Computed values

formula & space group & functional & result \\
\hline
orthorhombic RhY & No. 63 & r²SCAN & avg. Bader vol. (Y) 15.6 Å3; avg. Bader vol. (Rh) 26.5 Å3 \\
monoclinic NpCsGeI$_6$ & No. 5 & r²SCAN+U & Np magnetic moment 3.87 μB \\